Computed values

| formula | space group | case | theory | magnetic moment of Y (in the lowest state) [μB] | relaxation volume (in the lowest state) [Å³] | shortest Y-Zr distance (in the lowest state) [Å] |
|---|---|---|---|---|---|---|
| Zr | P63/mmc | Y migration by the vacancy mechanism, on Zr's site, paired with a vacancy of Zr | r2SCAN meta-GGA | 0 | -3.6 | 3.17 |